DFT results

r²SCAN+rVV10 predicts that the (001) surface of CrSbS3 (Pnma) (12.5 Å film) has an E_vac − E_VBM of 5.44 eV. DFT (PBEsol) gives the (100) surface of TaZrAlO6 (No. 102) (thickness t = 9.3 Å) an E_vac − E_VBM of 7.72 eV. DFT (r2SCAN) predicts that the (10-10) surface of Mg3N2 (No. 194) (thickness t = 9.0 Å) has an E_vac − E_VBM of 3.39 eV. DFT (PBEsol) predicts that the (11-20) surface of CdHgS2 (R3m) (8.3 Å film) has an E_vac − E_VBM of 5.77 eV.